Simulation summary

Q: What does DFT (r2SCAN) give for AlN (wurtzite, overall cation-site occupancy: Mg 25%, Hf 25%, dopants only in every other basal plane) (mechanically free, Al₂₄Mg₁₂Hf₁₂N₄₈ cell, lowest of the unconstrained pathways found for reversing the polarization of 48 formula units) (remark: not checked against measurements)?
A: The polarization switching barrier is 44.6 meV per formula unit.

Task: estimate the r²SCAN+rVV10 result for antipolar orthorhombic (Pbca) HfO2 with Ba on 6.25% of the cation sites and compensating vacancies on 3.12% of the O sites (clamped to the polar phase's (111) plane at -2% biaxial strain, in its own lowest orientation, one quasi-random Hf30Ba2O62 cell).
Answer: effective number of nearest neighbors of Ba 7.2, mean bond distance of Ba to its bonded neighbours 2.622 angstrom, effective number of nearest neighbors of Hf 6.5, mean bond distance of Hf to its bonded neighbours 2.115 angstrom, effective number of nearest neighbors of O 3.2 and mean bond distance of O to its bonded neighbours 2.115 angstrom